First-principles data

DFT-r2SCAN predicts that α-V2O5 (Pmmn) (-3.6% biaxial strain in the (001) plane, other dimensions held) has a nearest-neighbor distance averaged over all atoms of 1.679 angstrom, a shortest bond length from V to its first coordination sphere of 1.588 angstrom and a maximum distance from V to its first-shell neighbors of 1.995 angstrom.